Computed values

We ran r²SCAN on K2ZnCl2Br2 in I4/mmm and found that its mean electron effective mass is 0.49 m_e.
When Cd4HgSe5 in I-4 is calculated with r²SCAN, the mean electron effective mass is 0.07 m_e.
When Cs3Nb2S11 in C2/c is calculated with PBEsol (remark: doubtful: the differences between the cells may be largely numerical noise or rounding), the mean electron effective mass is 4.15 m_e.
When tetragonal SrHfO3 (at 3 GPa) is calculated with r²SCAN, the mean electron effective mass is 0.62 m_e.
When Ba3WO6 in Fm-3m (at 5 GPa) is calculated with r²SCAN, the mean electron effective mass is 0.68 m_e.
When BeCd6Te7 in R3 is calculated with LDA, the mean electron effective mass is 0.06 m_e.
When AlGaWO6 in P-31c is calculated with vdW-DF-cx (remark: doubtful), the mean electron effective mass is 1.73 m_e.
We ran rev-vdW-DF2 on C14H8O2 in P2_1/c and found that its mean electron effective mass is 3.36 m_e.